crystal; functional; C44 [GPa]; Voigt-Reuss-Hill Poisson ratio ν_VRH; polycrystalline longitudinal elastic wave velocity vl [km s⁻¹]; transverse wave speed cT in a polycrystalline solid [km s⁻¹]; elastic Debye temperature θD [K]; measured
LiNbO3-type magnesium metasilicate; MACE-MPA-0 (machine-learned potential); 120.2; 0.243; 10.12; 5.892; 947.9; "MgSiO3 (enstatite, Pbca): Poisson's ratio 0.22, Debye temperature 731 K (from elastic constants, from room-temperature mean sound velocity); MgSiO3 (perovskite, Pnma): longitudinal speed of sound 10.94 km/s (298 K, isotropic average), transverse speed of sound 6.69 km/s (298 K, isotropic average)"